Calculated properties

tetragonal TiWSi (#129)
functional: r²SCAN
lowest zone-centre optic mode frequency (negative when imaginary): 134.5 cm⁻¹

InSb, -1% uniaxial strain along [110]
functional: PET-OMAD-S+D3(BJ) (machine-learned potential)
lowest zone-centre optic mode frequency (negative when imaginary): 184.1 cm⁻¹
isotropic average of the lattice thermal conductivity tensor at room temperature: 12.66 W/mK
directionally averaged lattice thermal conductivity at room temperature without isotope scattering: 12.74 W/mK
lab value: unstrained InSb (F-43m): thermal conductivity = 18 W/(m K) (300 K)